Calculated properties

Within DD-PBE0 on HSE06 geometries, Ga on Al's site next to Zr on Al's site in alpha-Al2O3 (R-3c) (charge 0, spin 1/2, about C1 symmetry, nucleus: Al with 6 O at 1.82 to 1.98 Å, 3.64 Å from the atom with the most spin) (remark: this charge is never the stable one; the isotropic part lacks core polarization) is found to have an isotropic ²⁷Al HFCC of 14.7 MHz and a ²⁷Al dipolar hyperfine coupling b (A_∥ = a_iso + 2b) of 0.89 MHz.
Within PBEsol on HSE06 geometries, Se on the N site in wurtzite aluminum nitride (charge 0, spin 1/2, about Cs symmetry, nucleus: Al with 3 N at 1.88 to 1.89 Å, 1 Se at 2.36 Å and 2 Al at 2.62 to 2.64 Å, with the most spin) (remark: the isotropic part lacks core polarization) is found to have an isotropic ²⁷Al HFCC of 227 MHz and a ²⁷Al dipolar hyperfine coupling b (A_∥ = a_iso + 2b) of 24.1 MHz.